Computed values

Task: estimate the r²SCAN+rVV10 result for an Al atom (in AlClHO; bonded to O and Cl, and to 2 O of the surface) of the adsorbed product of the step O-AlCl2* + H2O → O-AlCl(OH)* + HCl (earlier: AlCl3 monomer binds at O-H and loses Cl as HCl) on hydroxylated h-La2O3(0001) with 10.0 OH nm⁻² (coverage 0.83 per nm²) (remark: one of several forms of this termination; the surface is metastable, as it has a lower form; the product may have lower forms).
Answer: r(Al-O) 1.73 Å, r(Al-Cl) 2.20 Å, shortest Al–O_surf bond distance 1.72 Å, d_max(Al–O_surf) 1.80 Å and vertical position with respect to the top non-H surface atom prior to adsorption 1.1 Å